crystal & system & method & remark & O-Hf bond length (min) [Å] & d_max(O–Hf) [Å] & surface–adsorbate O–Mo bond length [Å] \\
\hline
hydroxylated (-111) surface of monoclinic HfO2 with 2.3 terminal and 2.3 bridging OH groups per nm² & surface O atom (bonded to 3 Hf, and to Mo of the adsorbate; 1.6 Å below the adsorbate-free surface's top heavy atom) beside the adsorbed product of the step O-H* + O-MoO2Cl* → (O)2MoO2* + HCl (earlier: MoO2Cl2 binds at O-H and loses Cl as HCl), θ = 0.76 nm⁻² & r2SCAN+rVV10 & the product may have lower forms & 2.10 & 2.16 & 2.41 \\